Simulation summary

- missing O atom with H added, near the boundary of amorphous La2O3 on amorphous SiO2, 0.3 Å into the amorphous SiO2 from interface 1: TASK (remark: one site in one model; the passivant doesn't stay bonded at the defect; includes a wider rearrangement of the stack; an unsure charge correction; its depth differs with its charge; the same calculation in HSE06 missed its lab check) trap energy ET − EV for the +3/+1 transition, with respect to the a-La2O3 valence band 0.95 eV